Simulation summary

Task: estimate the PBE+U result for Sr2CrMnO5 (space group Ima2).
Answer: net magnetic moment μ 0.78 μB per atom

Task: estimate the EAM (force field) result for PtCu$_2$Al$_3$ (space group Fmm2).
Answer: bulk modulus K 84 GPa

Task: estimate the r²SCAN result for Ba$_2$ReCrO$_6$ (space group I4/mmm).
Answer: largest on-site spin moment 2.690 μB

Task: estimate the WC result for YRh2Si2 (space group I4/mmm).
Answer: density of states within about 0.2 eV of the Fermi energy 0.448 states/eV per atom